DFT-PBEsol gives AuCu2InSn8 (space group #139) (remark: without LO-TO splitting) a top optical phonon of 153 cm⁻¹. DFT (LDA) gives AlAs4In3 (space group #121) a volume of 26 Å³ per atom. MACE-MPA-0 (machine-learned potential) gives Mo2NbV (space group #225) a bulk modulus of 249 GPa. TASK predicts that RbScTe2 (space group #166) (uniaxial [1-100] strain of +1%, laterally clamped) has a theoretical smallest direct gap of 2.078 eV. DFT-PBEsol predicts that NiAs-type niobium monosulfide (atoms initially in the NiAs-type arrangement) has an electrons' mean free path at 300 K of 2.465 nm. HSE06+D3(BJ) gives HfSSe (space group #164) an energy of formation of -1.7 eV per atom. WC predicts that ScInW2O8 (space group P-3m1) (at 6 GPa) has a theoretical smallest direct gap of 2.476 eV. MACE-MPA-0 (machine-learned potential) predicts that ZrTiZn4 (space group F-43m) has a lowest optical phonon at the zone centre (negative if imaginary) of 92.34 cm⁻¹. DFT-r2SCAN gives AgBi2La (space group #129) an energy of formation of -0.7 eV per atom. LAK gives AgS4Sn2Y (space group #10) (uniaxial strain ε = +1% along [001]) a theoretical smallest direct gap of 1.212 eV. TASK predicts that Cu3O4U (space group #139) has a net moment of 0.1 μB per atom. DFT-r2SCAN predicts that MgZrO3 (magnesium zirconate) (space group #148) (remark: doubtful) has a lattice thermal conductivity along the c axis at 300 K of 8.933 W/(m K).